{"formula": "the reaction P2* → 2 P* on Si-terminated tetragonal MoSi2(112)", "xc": "rev-vdW-DF2", "remark": "the surface itself rearranges", "P-P distance in the transition state (breaking bond) [Å]": 2.78, "magnitude of the transition state's imaginary frequency (rigid slab) [cm-1]": 129, "net Bader charge on the adsorbate in the transition state [e]": -1.60, "zero-point correction to the forward barrier [eV]": -0.02}